DFT results

When the (100) YMn2B2 surface in I4/mmm (3.4 Å thick) is calculated with r2SCAN, the magnetic moment per atom is 1.5 μB per atom.
We ran r2SCAN on Mo substituting for Nb in NbFe4Rh in F-43m (1 in 4) (remark: doubtful) and found that its substitution energy is 0.9 eV.
We ran r2SCAN on Sn3Ge13 in Cm and found that its near-Fermi-level density of states (DOS, window half-width ≈ 0.4 eV) is 0.097 states/eV per atom.
When YZr5Zn6 in Immm is calculated with PET-MAD-S 1.6 (machine-learned potential) (remark: without LO-TO splitting), the ω_max(Γ) is 201 cm⁻¹.
We ran r2SCAN on PdAuSnBi in P3m1 and found that its lattice parameter a is 4.321 Å and its lattice constant c is 5.655 Å.
We ran LDA on Pt5Sn2 in P4/mmm and found that its near-Fermi-level density of states (DOS, window half-width ≈ 0.4 eV) is 0.278 states/eV per atom.
We ran HISS on the (110) Ti2V2GaS8 surface in Imm2 (4.8 Å thick) and found that its EA is 4.7 eV.
When the (100) surface of ZrNi2Cu in I4/mmm (3.8 Å film) is calculated with r2SCAN, the work function is 3.8 eV.
When BaMg2AgSi in I4mm is calculated with r2SCAN, the V/N is 25 A^3/atom.
We ran PBEsol on the (010) YAu6Al surface in C2/m (10.8 Å thick) and found that its ⟨d_NN⟩ is 2.734 Å, its slab thickness between the outermost nuclei is 8.721 Å and its shortest interatomic contact is 2.596 Å.
When Al4GaN3As2 in P1 is calculated with PBE0 (remark: doubtful: it includes the strain energy of another functional's geometry), the Ga5N3As2–Al5N3As2 mixing energy (C2 endmembers as reference) is 16.44 meV/atom.
When Hf4W2Al5Sn in Cm (dopants on nearby sites) is calculated with r2SCAN, the shortest Sn···Sn pair distance d_min is 2.837 Å.